Calculated properties

defect complex of an oxygen vacancy and an added nitrogen atom near the a-HfO$_{2}$/a-InGaZn$_{4}$O$_{7}$ heterointerface, in the amorphous HfO$_{2}$, 0.2 Å away from interface 1 by HSE06 hybrid DFT (remark: one site in one model; shallow levels aren't counted; includes a wider rearrangement of the stack) => q(E$_{F}$ = E$_{VBM}$), a-InGaZn$_{4}$O$_{7}$ 3 e, defect charge state with the Fermi level at the conduction band edge of amorphous InGaZn$_{4}$O$_{7}$ -1 e
an O vacancy near the interface of amorphous Al2O3 on amorphous InGaZn4O7, 2.2 Å into the amorphous InGaZn4O7 from interface 1 by HSE06 hybrid DFT (remark: one site in one model; shallow levels aren't counted; a lower structure may be missing) => q(E$_{F}$ = E$_{VBM}$), a-InGaZn$_{4}$O$_{7}$ 2 e, defect charge state with the Fermi level at the conduction band edge of amorphous InGaZn$_{4}$O$_{7}$ 0.00 e